Formula	Symmetry	System	Theory	Result
Sc$_2$FeIr$_9$	P4/mmm	-	r2SCAN	3d-projected local density of states at the Fermi level per eV per scandium atom 0.38; 3d-projected local density of states at the Fermi level per eV per iron atom 0.58; 5d-projected local density of states at the Fermi level per eV per iridium atom 0.83
IrPt2Zn3	Cmmm	-	r2SCAN	average Bader volume of Ir 17.9 Å³; average Bader volume of Pt 18.1 Å³; average Bader volume of Zn 9.7 Å³
LaNiN3	C2/m	-	HSE06	calculated bandgap 1.10 eV
Fe$_8$Sn	I4/mmm	-	r2SCAN	CIE 1976 lightness 79; redness (a*) 1; colour coordinate b* 3; chroma C* 3
Y$_2$Pt$_5$Ga	I4mm	-	r2SCAN	Re ε$_r$ at 633 nm wavelength -0.09; imaginary part of the dielectric function at 633 nm 30
NaNpVCl$_6$	P$\bar{3}$1c	-	r2SCAN+U	magnitude of C$_Q$(V) 0.574 MHz; highest V NQR frequency 0.123 MHz; V$_{zz}$(Cl) -6.12 ×10²¹ V/m²; EFG asymmetry parameter η at the Cl site 0.72; magnitude of C$_Q$(Cl) 12.1 MHz; highest Cl NQR frequency 6.54 MHz
La2CoNiSi4	Amm2	-	r2SCAN	5d-projected local density of states at the Fermi level per eV per lanthanum atom 0.48; 4f-projected local density of states at the Fermi level per eV per lanthanum atom 0.072; 3d-projected local density of states at the Fermi level per eV per cobalt atom 0.77; 3d-projected local density of states at the Fermi level per eV per nickel atom 0.38; 3p-projected local density of states at the Fermi level per eV per silicon atom 0.22
CoAm$_2$(SO$_4$)$_2$(TeO$_3$)$_2$	P$\bar{1}$	-	r2SCAN+U	density of states effective mass for electrons 11 m0; effective density of states in the conduction band at room temperature 8.6e+20 per cm³; separation between the lowest conduction band and the next one of the same spin 0.00 eV; energy of the opposite-spin conduction band minimum above the CBM 2.38 eV; m$_h$* (DOS) 15 m0; effective valence band density of states (300 K) 1.5e+21 per cm³
Ca$_2$NiPt$_3$As$_4$	P$\bar{4}$m2	-	r2SCAN	λ at the reflectance dip 460 nm; reflectance at the dip 35 %
DyMn$_6$Sn$_6$	P6/mmm	119Sn Mössbauer spectroscopy	r2SCAN	average Mössbauer isomer shift (IS) referenced to CaSnO$_3$ or SnO$_2$ 1.90 mm/s
Hf$_4$ZnC$_2$As	P$\bar{6}$m2	-	r2SCAN	unscreened intraband plasma energy 4.17 eV; minimum unscreened plasma energy over polarizations 1.90 eV; ħω of the lowest plasmon 19.27 eV; solar absorptivity of the opaque material 48 %; T$_{vis}$ of a 10 nm film 39 %; hyperbolic spectral bandwidth Δ(ħω) 0.00 eV
Sr$_3$Al$_2$VO$_9$	P$\bar{3}$m1	-	r2SCAN	V$_{zz}$(Al) 0.06 ×10²¹ V/m²; EFG asymmetry parameter η at the Al site 0.00; magnitude of C$_Q$(Al) 0.211 MHz; highest Al NQR frequency 0.063 MHz; V$_{zz}$(V) 0.08 ×10²¹ V/m²; EFG asymmetry parameter η at the V site 0.00
LaNiO$_2$(O$_2$)	P$\bar{1}$	-	r2SCAN+U	effective mass of holes at 24° to the c-axis 1.2 m0; hole effective mass at 30° from the normal to the ac plane 2.0 m0; hole eff. mass (27° from a) 6.9 m0
RbCoScCl$_6$	C2	-	r2SCAN+U+rVV10	effective valence band density of states (300 K) 3.4e+20 per cm³; splitting between the top valence band and the next same-spin band 0.01 eV; energy separation between the spin-up and spin-down valence-band maxima 0.07 eV
AgMnF5	P-1	-	r2SCAN+U	density of electronic states at ε$_F$ 0.21 per eV per atom
Ba$_2$Sr$_6$Ir	Fm$\bar{3}$m	-	r2SCAN	number of 5p electrons per barium atom in filled states 6.0; centre of gravity of the occupied Ba 5p states with respect to the Fermi energy -14.79 eV; number of 5d electrons per iridium atom in filled states 8.9; centre of gravity of the occupied Ir 5d states with respect to the Fermi energy -1.81 eV
MgAg$_8$In$_2$	C2/m	-	r2SCAN	Re ε$_r$ at 633 nm wavelength -16; imaginary part of the dielectric function at 633 nm 13
YSc$_2$In	I$\bar{4}$m2	-	r2SCAN	4d-projected local density of states at the Fermi level per eV per yttrium atom 0.43; 3d-projected local density of states at the Fermi level per eV per scandium atom 0.53; 5s-projected local density of states at the Fermi level per eV per indium atom 0.008; 5p-projected local density of states at the Fermi level per eV per indium atom 0.22
CrN	I4$_1$md	-	r2SCAN	interband imaginary permittivity ε″ at 0.5 eV 65; interband imaginary permittivity ε″ at 0.75 eV 52; interband imaginary permittivity ε″ at 1 eV 47; interband imaginary permittivity ε″ at 1.25 eV 31; interband imaginary permittivity ε″ at 1.5 eV 25; interband imaginary permittivity ε″ at 2 eV 20
Cu$_3$Zn$_2$Ga$_8$	P2/m	-	r2SCAN	reflectivity for light of wavelength 450 nm 77 %; reflectivity for light of wavelength 550 nm 78 %; reflectivity for light of wavelength 633 nm 77 %; reflectivity for light of wavelength 650 nm 77 %
Na2HgGeO4	Pmn21	-	r2SCAN	calculated smallest same-k valence-to-conduction gap with SOC 1.76 eV
Ba$_4$GaAs$_4$	P4$_2$/nmc	-	r2SCAN+rVV10	interband imaginary permittivity ε″ at 0.5 eV 14; interband imaginary permittivity ε″ at 0.75 eV 4.0; interband imaginary permittivity ε″ at 1 eV 2.7; interband imaginary permittivity ε″ at 1.25 eV 2.2; interband imaginary permittivity ε″ at 1.5 eV 2.7; interband imaginary permittivity ε″ at 2 eV 4.3
BaRh$_3$Si$_2$	P6/mmm	-	r2SCAN	calculated bandgap 0.00 eV
Ga$_2$Sn$_2$Bi	P4/mbm	-	r2SCAN+rVV10	400–700 nm absorption cross section per volume of a sphere in water in the small-particle limit 5.0 μm²/μm³; 700–1350 nm absorption cross section per volume of a sphere in water in the small-particle limit 1.0 μm²/μm³
EuInN	P4/nmm	-	r2SCAN	number of 5p electrons per indium atom in filled states 1.6; centre of gravity of the occupied In 5p states with respect to the Fermi energy -3.44 eV; number of 2p electrons per nitrogen atom in filled states 4.0; centre of gravity of the occupied N 2p states with respect to the Fermi energy -2.79 eV
Ag$_3$SnTe$_2$	C2/m	119Sn Mössbauer spectroscopy	r2SCAN+rVV10	δ(Sn) relative to CaSnO$_3$ or SnO$_2$ 2.80 mm/s; Sn quadrupole splitting 2.91 mm/s; V$_{zz}$(Sn) -35.0 ×10²¹ V/m²; EFG asymmetry parameter η at the Sn site 0.15
C$_5$H$_9$N$_3$O	P2$_1$/c	-	r2SCAN+rVV10	average Bader volume of C 8.7 Å³; average Bader volume of H 4.9 Å³; average Bader volume of O 16.3 Å³; average Bader volume of N 13.1 Å³
LaPd$_4$As$_2$	Cmmm	-	r2SCAN	interband imaginary permittivity ε″ at 3 eV 11; interband imaginary permittivity ε″ at 5 eV 7.0
Fe$_2$P$_3$Se	Pm	-	r2SCAN	number of 3d electrons per iron atom in filled states 7.0; centre of gravity of the occupied Fe 3d states with respect to the Fermi energy -1.99 eV; number of 3p electrons per phosphorus atom in filled states 3.4; centre of gravity of the occupied P 3p states with respect to the Fermi energy -3.99 eV; number of 4p electrons per selenium atom in filled states 4.2; centre of gravity of the occupied Se 4p states with respect to the Fermi energy -4.83 eV
Ti$_2$V$_5$W$_5$	P3m1	-	r2SCAN	average Bader volume of Ti 10.1 Å³; average Bader volume of V 11.5 Å³; average Bader volume of W 20.3 Å³
KNpCl$_6$	P$\bar{3}$1c	-	r2SCAN+rVV10	magnetic moment 0.00 Bohr magnetons per atom
HfV$_4$B$_2$	Cmmm	-	r2SCAN	density of electronic states at ε$_F$ 0.50 per eV per atom